| formula | symmetry | system | theory | remark | result | experiment |
|---|---|---|---|---|---|---|
| AgCuFeCrO4 | R3m | - | r2SCAN+U | the magnetic order is undecided | net magnetic moment μ 0.2 μ_B/atom | - |
| W2O5I2 | C2/c | - | r2SCANh | - | E_f -1.7 eV per atom | - |
| Zr5FeAu2 | R-3m | - | r²SCAN | - | E_f -0.2 eV per atom | - |
| W4B | Imm2 | - | r²SCAN | - | net magnetic moment μ 0.0 μ_B/atom | - |
| BaTmFe2O5 | Pmma | - | r2SCAN+U | - | bulk modulus B0 145 GPa | - |
| FePb2Sb | C2/m | - | r2SCAN+rVV10 | the magnetic order is undecided | net magnetic moment μ 0.7 μ_B/atom | - |
| Cu2Be2GeO5 | Cmc21 | - | r²SCAN | - | ρ 5.17 g/cm^3; formation energy with respect to competing phases 249 meV/atom; cohesive energy of the solid 5.00 eV per atom | - |
| Be2CO4 | I-42d | - | r²SCAN | - | bulk modulus B0 235 GPa | - |
| MoSi | P213 | (221) surface | r²SCAN | - | surface energy σ 2.4 J/m2 | - |
| ZnAl2B2ON4 | P21 | - | r²SCAN | - | computed energy gap 1.9 eV | - |
| Fe3Ga3Ge4 | Im-3m | - | r²SCAN | - | elastic shear modulus 60 GPa; Young's modulus 149 GPa | - |
| ZrB3 | P-3m1 | - | r²SCAN | - | ρ 5.38 g/cm^3; formation energy with respect to competing phases 53 meV/atom; cohesive energy of the solid 6.81 eV per atom; DOS at EF 0.13 per eV per atom | - |
| PtRh2Se5 | P-1 | - | r2SCAN+rVV10 | - | volume 19 Å3/atom | - |
| Na3Os5Pb2 | P-3m1 | - | r²SCAN | - | volume 21 Å3/atom | - |
| wurtzite CdO | P63mc | - | r²SCAN | - | ρ 6.56 g/cm^3; formation energy with respect to competing phases 78 meV/atom; cohesive energy of the solid 3.13 eV per atom | CdO (Fm-3m): cohesive energy = 148 kcal/mol, or 3.209 eV per atom; CdO (rock-salt, Fm-3m): density = 8.15 g/cm³ |
| MnCu | P4/mmm | (211) surface | r²SCAN | - | surface energy σ 1.8 J/m2 | - |
| Ba2MgMn2Zn5Ge2As2 | I4/mmm | - | r²SCAN | - | volume 21 Å3/atom | - |
| V3Mn3NiAl3 | R3m | - | a learned potential, on a structure that the potential relaxed and DFT didn't | - | MLIP-relaxed volume (no DFT relaxation) 12.78 Å3/atom; ΔEf with both energy and relaxation from an ML potential instead of DFT -0.274 eV per atom; MLIP energy above competing phases (MLIP-relaxed structure, no DFT relaxation) 77 meV/atom | - |
| MnFeB | Cmcm | - | r²SCAN | - | bulk modulus B0 174 GPa | - |
| CuSnO3 | P-1 | double counting: following, bands: r2scan, kelvin: 600 | r2SCAN+DMFT at 600 K | - | magnetic-ion character at the poorer band edge in DMFT, set to 0 if gapless or if a wide band determines the gap 0.00 % | - |
| Zr2Sb2O7 | Cc | - | r²SCAN | - | volume 16 Å3/atom | - |
| Ge5Se4S | C2/m | - | r2SCAN+rVV10 | - | volume 23 Å3/atom | - |
| LaFe2SbO6 | Cmc21 | - | r²SCAN | - | ρ 6.30 g/cm^3; formation energy with respect to competing phases 72 meV/atom; cohesive energy of the solid 5.39 eV per atom | - |
| YNiHfN3 | Imm2 | - | r²SCAN | - | volume 11 Å3/atom | - |
| CrBi3As | C2/m | - | r2SCAN+rVV10 | - | ρ 8.96 g/cm^3; formation energy with respect to competing phases 74 meV/atom; cohesive energy of the solid 2.98 eV per atom; DOS at EF 0.19 per eV per atom | - |
| Bi3RhZrIr3O14 | R-3m | - | GGA-PBEsol | - | bulk modulus B0 212 GPa | - |
| Co2Au2O5 | P-1 | - | r2SCAN+U | - | ρ 9.01 g/cm^3; formation energy with respect to competing phases 155 meV/atom; DOS at EF 0.18 per eV per atom | - |
| Nb2V4O9 | P31 | - | r²SCAN | - | elastic shear modulus 86 GPa; Young's modulus 223 GPa | - |
| Y2Cr2S5 | Pbam | - | r2SCAN+rVV10 | - | computed energy gap 0.0 eV | - |
| Ti8Co2ZnC8 | I4/mmm | - | r²SCAN | - | maximum local moment m_max 1.55 μ_B; magnetic polarization J 0.00 T; abs((N_↑ − N_↓)/(N_↑ + N_↓)) at EF 0.00 %; magnetic energy difference ΔE = E_other − EFM (lowest-energy other order) -5 meV per magnetic atom | - |
| Ac2FeAlO6 | P4/mbm | - | r2SCAN+U | - | maximum local moment m_max 3.91 μ_B; magnetic polarization J 0.00 T; magnetic energy difference ΔE = E_other − EFM (lowest-energy other order) -196 meV per magnetic atom | - |
| Li27Mg6Mn5N22 | P1 | - | r2SCANh | - | volume 10 Å3/atom | - |